Simulation summary

We ran DFT (r2SCAN) on the (100) surface of Co9GeSi2 (Pmmn) and found that its electron work function is 4.91 eV.

When ThNi2Ir3(11-21) surface (P6/mmm, #191) (treated as non-magnetic) is calculated with DFT (r2SCAN), the electron work function is 4.49 eV.